Crystal & Space group & Method & Result \\
\hline
Mg2IrSn2 & C2/m, No. 12 & r2SCAN & states at the Fermi level per eV per atom of its element (Ir 5d) 0.41; states at the Fermi level per eV per atom of its element (Sn 5s) 0.041; states at the Fermi level per eV per atom of its element (Sn 5p) 0.47 \\
triiron aluminide & I4/mmm, No. 139 & r2SCAN & states at the Fermi level per eV per atom of its element (Fe 3d) 0.51; states at the Fermi level per eV per atom of its element (Al 3p) 0.26 \\
NdHg & Pm-3m & r2SCAN & states at the Fermi level per eV per atom of its element (Nd 5d) 1.65; states at the Fermi level per eV per atom of its element (Hg 5d) 0.039 \\
La8As4P3S & R-3m, No. 166 & r²SCAN+rVV10 & states at the Fermi level per eV per atom of its element (La 5d) 0.27; states at the Fermi level per eV per atom of its element (La 4f) 0.029; states at the Fermi level per eV per atom of its element (As 4s) 0.00; states at the Fermi level per eV per atom of its element (As 4p) 0.053; states at the Fermi level per eV per atom of its element (P 3p) 0.051; states at the Fermi level per eV per atom of its element (S 3p) 0.023 \\
Fe3Ni12Ga & P4/mmm, No. 123 & r2SCAN & states at the Fermi level per eV per atom of its element (Fe 3d) 0.20; states at the Fermi level per eV per atom of its element (Ni 3d) 0.54; states at the Fermi level per eV per atom of its element (Ga 4s) 0.053; states at the Fermi level per eV per atom of its element (Ga 4p) 0.18 \\
PdPtSb2 & P-3m1, No. 164 & r2SCAN & states at the Fermi level per eV per atom of its element (Pd 4d) 0.36; states at the Fermi level per eV per atom of its element (Pt 5d) 0.31; states at the Fermi level per eV per atom of its element (Sb 5s) 0.091; states at the Fermi level per eV per atom of its element (Sb 5p) 0.45 \\
Sc8Fe2Pt & C2/m, No. 12 & r2SCAN & states at the Fermi level per eV per atom of its element (Sc 3d) 0.72; states at the Fermi level per eV per atom of its element (Fe 3d) 0.55; states at the Fermi level per eV per atom of its element (Pt 5d) 0.085 \\
BaPt2Al2 & P21/c, No. 14 & r2SCAN & states at the Fermi level per eV per atom of its element (Ba 5d) 0.49; states at the Fermi level per eV per atom of its element (Pt 5d) 0.16; states at the Fermi level per eV per atom of its element (Al 3p) 0.44 \\